[MACE-MPA-0 (machine-learned potential)] NpFe2 (space group Fd-3m): formation energy = 0.01 eV/atom
[r2SCAN] Co3Al (space group P4/mmm): formation energy = -0.28 eV/atom
[HSE06] Zr2ZnAl (space group P4/mmm): formation energy = -0.38 eV/atom
[LAK] W6AgSe8 (space group R-3) (remark: doubtful: it includes the strain energy of another functional's geometry): formation energy = -0.25 eV/atom
[LAK] Sc2Pd3Ag (space group P4mm) (remark: doubtful: it includes the strain energy of another functional's geometry): formation energy = -0.60 eV/atom
[BEEF-vdW] Mg2MnN3 (space group P-1) (remark: doubtful: it includes the strain energy of another functional's geometry): formation energy = -0.49 eV/atom
[LDA] Ruddlesden–Popper K2NiF4 (remark: not the ground state): formation energy = -2.49 eV/atom
[PET-MAD-S 1.6 (machine-learned potential)] SrCuSeF (space group P4/nmm): formation energy = -2.28 eV/atom